When CoAg2Al2 in R-3m (no spin) is calculated with LDA, the DOS within ~0.4 eV of E_F is 0.582 states/eV per atom.
When Al₄Se₃S in P3m1 is calculated with optB88-vdW, the formation energy is -0.92 eV per atom.